formula	system	theory	theoretical band gap in the photodiode [eV]
chalcopyrite MgSnSb₂	wavelength: 850, thickness: 1000, diameter: 20, bias: 1, gap: HSE06, bands: hse06	HSE06, with r2SCAN's spin-orbit correction	0.78